Calculated properties

At the hybrid DFT (HSE06) level, a defect pair of a Be substitutional on Si and a Mg substitutional on Si in 4H-silicon carbide (both defect sites at hexagonal (h) Si positions, net magnetization 2 μB in charge state 0 and 1 μB in charge state -1, with charge state -1 in a metastable structure) (remark: the spin is unsure; such values missed their lab check) shows a relaxation energy (charge 0, from the geometry of charge -1) of 0.32 eV, a Huang Rhys factor (charge 0, from the geometry of charge -1) of 4.7, an effective phonon energy (charge 0, along the 0/-1 configuration coordinate) of 58 meV, a relaxation energy (charge -1, from the geometry of charge 0) of 0.31 eV, a Huang Rhys factor (charge -1, from the geometry of charge 0) of 4.2 and an effective phonon energy (charge -1, along the 0/-1 configuration coordinate) of 63 meV.